Simulation summary

[DFT-PBEsol] Cu2Ag6In (Immm): V/N = 16 A^3/atom
[PET-MAD-S 1.6 (machine-learned potential)] monoclinic RbLiPb2S3 (Cm) (remark: doubtful: it relaxed to a cell whose proportions differ from the given one's by over 8%; without LO-TO splitting): highest Γ-point phonon frequency = 413 cm^-1